Calculated properties

ZnPdTeO6 (P-31c) by r²SCAN -> hole mass (in the ab plane) 4.8 m_e, hole mass (along c) 2.1 m_e
Al$_5$Ir$_6$Mn (Cmmm, #65) by r²SCAN -> nearest neighbours (Ir–Al) 2.57 Å, nearest neighbours (Mn–Ir) 2.62 Å
Cl$_6$CoMnRb$_2$ (R$\bar{3}$m, #166) by r2SCAN+U shifted to the HSE06 gap -> refractive index at long wavelengths 1.77, electronic permittivity 3.15, refractive index at 589 nm 1.81, Abbe number 31, onset of direct absorption at 1 per μm 4.13 eV, computed onset above band gap 0.05 eV
Ni$_4$P$_2$Tm (P4$_2$/mnm, #136) by r²SCAN -> mean Bader basin volume (Tm) 13.2 Å³, mean Bader basin volume (Ni) 11.0 Å³, mean Bader basin volume (P) 15.0 Å³